Ba$_{3}$Co$_{8}$B$_{6}$ (barium cobalt boride) (Fmmm, orthorhombic) by DFT-PBE → theoretical E$_{g}$ sampled on the k-grid (possibly larger than the full-zone gap, set to 0 when less than 0.1 eV) 0.00 eV
La3CoPbO8 (Cmcm) by DFT-r2SCAN → theoretical E$_{g}$ sampled on the k-grid (possibly larger than the full-zone gap, set to 0 when less than 0.1 eV) 0.38 eV
CuMnP2O7 (P21) by DFT-r2SCAN → theoretical E$_{g}$ sampled on the k-grid (possibly larger than the full-zone gap, set to 0 when less than 0.1 eV) 0.17 eV
Cs$_{2}$NiF$_{4}$ (cesium nickel fluoride) (I4/mmm, tetragonal) by DFT-r2SCAN → theoretical E$_{g}$ sampled on the k-grid (possibly larger than the full-zone gap, set to 0 when less than 0.1 eV) 3.04 eV
Ta$_{2}$CrCo$_{5}$B$_{2}$ (tantalum chromium cobalt boride) (P4/mbm, tetragonal) by DFT-PBE → theoretical E$_{g}$ sampled on the k-grid (possibly larger than the full-zone gap, set to 0 when less than 0.1 eV) 0.00 eV
maricite-type AgMnVO$_{4}$ by PBE+U → theoretical E$_{g}$ sampled on the k-grid (possibly larger than the full-zone gap, set to 0 when less than 0.1 eV) 1.97 eV
TlFe$_{5}$O$_{8}$ (thallium iron oxide) (C2/m, monoclinic) by DFT-r2SCAN → theoretical E$_{g}$ sampled on the k-grid (possibly larger than the full-zone gap, set to 0 when less than 0.1 eV) 0.00 eV
Ca$_{3}$MnAl$_{9}$Si$_{5}$ (calcium manganese aluminum silicide) (P$\bar{6}$2m, hexagonal) by DFT-PBE → theoretical E$_{g}$ sampled on the k-grid (possibly larger than the full-zone gap, set to 0 when less than 0.1 eV) 0.00 eV
PdNiPt$_{2}$O$_{6}$ (palladium nickel platinum oxide) (Cmmm, orthorhombic) by DFT-r2SCAN → theoretical E$_{g}$ sampled on the k-grid (possibly larger than the full-zone gap, set to 0 when less than 0.1 eV) 0.92 eV
CdFeBO$_{4}$ (Pnma, orthorhombic) by PBE+U → theoretical E$_{g}$ sampled on the k-grid (possibly larger than the full-zone gap, set to 0 when less than 0.1 eV) 2.47 eV
Y$_{4}$Fe$_{16}$B$_{3}$C (P$\bar{6}$m2, hexagonal) by DFT-PBE → theoretical E$_{g}$ sampled on the k-grid (possibly larger than the full-zone gap, set to 0 when less than 0.1 eV) 0.00 eV
KNaMnO$_{3}$ (potassium sodium manganese oxide) (Cmcm, orthorhombic) by PBE+U → theoretical E$_{g}$ sampled on the k-grid (possibly larger than the full-zone gap, set to 0 when less than 0.1 eV) 1.16 eV